Simulation summary

With GFN1-xTB (tight binding), we obtain for GeSi2N4 (space group P21/m) (-1.6% biaxial strain in the (001) plane) a harmonic average of the effective mass of holes over crystal directions of 2.207 m_e, an energy difference ΔE with respect to the unstrained lattice of 5.869 meV per atom and an average in-plane stress (tensile positive) of -5.023 GPa.

Calculations on Al1 Ga1 O6 Zn3 (space group R3m) with SevenNet-0 (machine-learned potential) yield a lowest Γ-point phonon frequency excluding acoustic modes (imaginary reported as negative) of 60.23 cm⁻¹.

With MACE-MPA-0 (machine-learned potential), we obtain for Ge1 Mg2 Se6 Ti1 (space group R3) an atomic volume of 23.3 Å^3/atom.

Calculations on Mg1 O2 Zn1 (space group Cm) (-1% (010) biaxial strain) with DFT (LDA) yield a harmonic average of the effective mass of holes over crystal directions of 0.855 m_e, an energy difference ΔE with respect to the unstrained lattice of 1.272 meV per atom and an average in-plane stress (tensile positive) of -1.700 GPa.